Simulation summary

ZrCl$_{4}$ + GeH$_{3}$ → ZrCl$_{3}$ + GeH$_{3}$Cl (abstraction, gas phase) | PBE0-D3(BJ)//ωB97X-D3(BJ) (remark: the same calculation in ωB97M-V missed its lab check on activation energies; the saddle lies below the separated products) | ΔH‡(298 K) relative to separated reactants on the doublet surface 38.3 kJ mol⁻¹
gas-phase reaction of IrH(PF$_{3}$)$_{3}$ with H$_{2}$O giving the oxidative-addition product IrH$_{2}$(OH)(PF$_{3}$)$_{3}$ | PW6B95-D3(BJ)//ωB97X-D3(BJ) (remark: the same calculation in ωB97M-V missed its lab check on activation energies) | singlet TS enthalpy relative to isolated reactants (T = 298 K) 109.6 kJ mol⁻¹
gas-phase abstraction Ru(cymene)(tmm) + F → Ru(cyclo[C(CH(CH3)2)CHCHC(CH2)CHCH])(tmm) + HF, cymene: p-cymene, tmm: trimethylenemethane | PW6B95-D3(BJ)//ωB97X-D3(BJ) (remark: the same calculation in ωB97M-V missed its lab check on activation energies) | ΔH‡(298 K) relative to separated reactants on the doublet surface -166.3 kJ mol⁻¹
gas-phase addition reaction of RuO$_{4}$ with GeH$_{4}$ giving RuO$_{2}$(GeH$_{3}$O)(OH) | CCSD(T)//ωB97X-D3(BJ) (remark: not checked against measurements; its basis overbinds saddles with such heavy atoms, so the barrier is probably too low) | singlet TS enthalpy relative to isolated reactants (T = 298 K) 25.2 kJ mol⁻¹
the gas-phase protolysis GeH2(NH2)2 + NH3 → GeH(NH2)3 + H2 | r²SCAN-D4//ωB97X-D3(BJ) (remark: the same calculation in ωB97M-V missed its lab check on activation energies) | singlet TS enthalpy relative to isolated reactants (T = 298 K) 143.2 kJ mol⁻¹
gas-phase abstraction MoH2Cp2 + F → MoHCp2 + HF | PW6B95-D3(BJ)//ωB97X-D3(BJ) (remark: the same calculation in ωB97M-V missed its lab check on activation energies) | ΔH‡(298 K) relative to separated reactants on the doublet surface -196.5 kJ mol⁻¹